SiH2I adsorbed on the Si-terminated Mo3Si(110) surface precovered with 8.9 Si atoms/nm², surface cell area 1.35 nm² | optB88-vdW//rev-vdW-DF2 (remark: the same calculation in rev-vdW-DF2 missed its lab check on clean surfaces; an adsorbed state may be short-lived; the clean surface was searched harder than the layer) | change in adsorption energy from the clean surface (positive if weaker) 0.36 eV
SiH2Cl2 on the Ni-terminated (100) surface of δ-Ni2Si (axes b < a < c) bearing 5.7 CO species per nm², surface cell area 1.05 nm² | rev-vdW-DF2 (remark: this method missed its lab check on clean surfaces; the layer rearranges into a higher form than its reference, and a lower one may exist; an adsorbed state may be short-lived; it may split as it lands) | change in adsorption energy from the clean surface (positive if weaker) 0.56 eV
Al(CH3)2 adsorption on Al-terminated θ-phase CuAl2(001) bearing 2.2 preadsorbed 1-dimethylamino-2-propoxide ligands per nm², 1.83 nm² cell, dmap: 1-dimethylamino-2-propoxide | rev-vdW-DF2 (remark: this method missed its lab check on clean surfaces; the surface itself rearranges; the clean surface's cell may differ in width) | change in adsorption energy from the clean surface (positive if weaker) 0.09 eV
(CH3)3CNH2 on Ru(0001) with 1.3 cod nm⁻² preadsorbed, 1.59 nm² cell, cod: 1,5-cyclooctadiene | optB88-vdW//rev-vdW-DF2 (remark: the same calculation in rev-vdW-DF2 missed its lab check on clean surfaces; the clean surface's cell may differ in width) | change in adsorption energy from the clean surface (positive if weaker) 0.13 eV
HCOO adsorbed on a (321) molybdenum surface already carrying 1.8 acetylacetonate groups per square nanometer, 1.67 nm² cell, acac: acetylacetonate | optB88-vdW//rev-vdW-DF2 (remark: the same calculation in rev-vdW-DF2 missed its lab check on clean surfaces; the layer has a lower arrangement that the search missed; the clean surface's cell may differ in width) | change in adsorption energy from the clean surface (positive if weaker) -0.01 eV
Ni(EtCp)2 adsorbed on Ni/Si-terminated NiSi(111) precovered with 7.8 Ni per nm², surface cell area 1.54 nm² | RPBE//rev-vdW-DF2 (remark: the same calculation in rev-vdW-DF2 missed its lab check on clean surfaces; an adsorbate's ring lies on the surface, and has nearly left its metal; it binds differently on the clean surface) | change in adsorption energy from the clean surface (positive if weaker) 0.54 eV
SiHI2/NbSi2(10-12) (Si termination, CH3O precoverage 7.8 nm⁻²), surface cell area 1.53 nm² | RPBE//rev-vdW-DF2 (remark: the same calculation in rev-vdW-DF2 missed its lab check on clean surfaces; the surface itself rearranges; includes a transfer of charge that depends on the cell, and is probably overstated; an adsorbed state may be short-lived; it binds differently on the clean surface) | change in adsorption energy from the clean surface (positive if weaker) 1.01 eV
CH3O adsorbed on Rh(211) precovered with 1.7 hfac per nm², 1.78 nm² cell, hfac: hexafluoroacetylacetonate | RPBE//rev-vdW-DF2 (remark: the same calculation in rev-vdW-DF2 missed its lab check on clean surfaces; the layer has a lower arrangement that the search missed; the search may have missed a lower arrangement of the layer; the clean surface's cell may differ in width) | change in adsorption energy from the clean surface (positive if weaker) -0.04 eV
atomic H adsorbed on Co/Si-terminated CoSi(100) precovered with 0.6 iPr-dad per nm², 1.56 nm² cell, iPr-dad: 1,4-diisopropyl-1,4-diazabutadiene | rev-vdW-DF2 (remark: this method missed its lab check on clean surfaces; the clean surface's cell may differ in width) | change in adsorption energy from the clean surface (positive if weaker) -0.16 eV
AlH(CH3) adsorbed on Al-terminated RuAl(100) precovered with 11.2 CO per nm², 1.07 nm² cell | rev-vdW-DF2 (remark: this method missed its lab check on clean surfaces; the layer rearranges into a higher form than its reference, and a lower one may exist; an adsorbed state may be short-lived; it binds differently on the clean surface) | change in adsorption energy from the clean surface (positive if weaker) 0.66 eV
MoCl4 adsorbed on Si-terminated tetragonal MoSi2(112) precovered with 6.5 CH3 per nm², 1.24 nm² cell | RPBE//rev-vdW-DF2 (remark: the same calculation in rev-vdW-DF2 missed its lab check on clean surfaces; the surface itself rearranges; the layer rearranges into a higher form than its reference, and a lower one may exist; it may split as it lands; the layer has a lower arrangement that the search missed; may include a further rebuilding of the surface) | change in adsorption energy from the clean surface (positive if weaker) 3.18 eV
HCl adsorbed on Ru/Si-terminated CsCl-type RuSi(110) precovered with 8.2 Cl per nm², surface cell area 0.97 nm² | RPBE//rev-vdW-DF2 (remark: the same calculation in rev-vdW-DF2 missed its lab check on clean surfaces; the surface itself rearranges; the layer has a lower arrangement that the search missed; the search may have missed a lower arrangement of the layer; it binds differently on the clean surface) | change in adsorption energy from the clean surface (positive if weaker) -0.19 eV